Computed values

r²SCAN+rVV10 run on clean Ir(111), surface Ir atom (bonded to 9 Ir, and to Sn of the adsorbate; 0.1 Å above the adsorbate-free surface's top heavy atom) beside reacted Sn(NMe2)4 (split into C6H18N3Sn (on Ir) and C2H6N (on Ir)), at a coverage of 0.98/nm² (remark: other products may be lower) finished: d_min(Ir–Ir) = 2.68 Å, length of the longest iridium–iridium bond = 2.80 Å, Ir(surface)-Sn(adsorbate) bond distance = 2.54 Å